Cu2Hg2SF6 (Fd-3m) by r2SCAN (remark: the magnetic order is undecided) → net magnetic moment μ 0.18 Bohr magnetons per atom
NiCuZn$_{2}$ (P4/mmm) by r2SCAN → net magnetic moment μ 0.00 Bohr magnetons per atom
ScMg$_{11}$Zn (C2/m) by r2SCAN → net magnetic moment μ 0.00 Bohr magnetons per atom
VOBr (Pmmn) by r2SCAN+rVV10 → net magnetic moment μ 0.00 Bohr magnetons per atom
TlAgGa$_{2}$Al$_{8}$S$_{16}$ (I$\bar{4}$m2) by HSE06 → net magnetic moment μ 0.00 Bohr magnetons per atom
KScO$_{2}$ (R$\bar{3}$m) by r2SCAN → net magnetic moment μ 0.00 Bohr magnetons per atom
Hf$_{3}$Se$_{2}$ (I4/mmm) by r2SCAN → net magnetic moment μ 0.00 Bohr magnetons per atom
Sr$_{2}$HoNbO$_{6}$ (Fm$\bar{3}$m) by r2SCAN (remark: 4f moments left out) → net magnetic moment μ 0.00 Bohr magnetons per atom
In$_{2}$Cr$_{3}$O$_{8}$ (C2/m) by r2SCAN (remark: the magnetic order is undecided) → net magnetic moment μ 0.00 Bohr magnetons per atom
NdZn$_{11}$ (I4$_{1}$/amd) by r2SCAN (remark: 4f moments left out) → net magnetic moment μ 0.00 Bohr magnetons per atom
CdFeCl4 (P-42c) by r2SCAN+U+rVV10 (remark: the magnetic order is undecided) → net magnetic moment μ 0.00 Bohr magnetons per atom
Ca$_{4}$Ag$_{3}$Sn (R$\bar{3}$m) by r2SCAN → net magnetic moment μ 0.00 Bohr magnetons per atom